DFT results

With r²SCAN+rVV10, we obtain for tricarbonyl(trimethylenemethane)ruthenium adsorbed on a full inhibitor layer of butanethiol (bound by BuSH + F* → C4H9S* + HF; 4.2 per nm²) on amorphous HfO2 with 6.7 F per nm² (1.19 nm² cell) (remark: one patch of a glass that a learned potential made; the slab has a lower form) a shortest distance from the molecule's H to an inhibitor's H of 2.26 Å, a height of the precursor's Ru above the undisturbed layer's top heavy atom of 0.5 Å and a net Bader charge of the adsorbed molecule of -0.01 e.
Calculations on the reaction [C2H3O2]* + Mo(CO)6 → [C2H3O2]Mo(CO)5* + CO at a full inhibitor layer of acetic acid (bound by AcOH → C2H3O2* + ½ H2; 5.6 per nm²) on bare TiN(100) surface (1.78 nm² cell, gas at 10 Pa) with transition-state theory on optB88-vdW//r²SCAN+rVV10 (remark: not checked against measurements; other bonds change too; with estimated vibrations) yield a Arrhenius activation energy of the reaction from the adsorbed state (250 °C) of 2.27 eV, a log10 of the rate constant of the reaction from the adsorbed state in s⁻¹ (250 °C) of -11.2, a log10 of the reverse rate constant in s⁻¹ (250 °C) of 6.0 and a log10 of the reaction probability per collision (250 °C) of -22.8.